Ba1 Cr1 S2 (P4/nmm), Cu-for-Cr substitution (CuCr), 1 out of 8 by DFT-HSE06 -> calculated maximum gap around the Fermi energy 1.100 eV, calculated HOMO-LUMO energy gap ΔE_HL 0.216 eV, net spin magnetisation per cell 3 μ_B, largest on-site spin moment 3.458 μ_B
F5 In1 Mg1 (C2/c), neutral Mg interstitial (Mg_i), periodic cell with 28 atoms by DD-RSH-CAM -> calculated maximum gap around the Fermi energy 6.255 eV, calculated HOMO-LUMO energy gap ΔE_HL 6.255 eV
Al1 As4 In4 P1 (Cm), neutral As vacancy (VAs) (site 4 of 4), periodic cell with 30 atoms by DFT (LDA) -> calculated maximum gap around the Fermi energy 0.379 eV, calculated HOMO-LUMO energy gap ΔE_HL 0.000 eV
Cu1 S3 Sc1 Sn1 (Cmc21) by DFT-HSE06 -> calculated maximum gap around the Fermi energy 1.974 eV, calculated HOMO-LUMO energy gap ΔE_HL 1.974 eV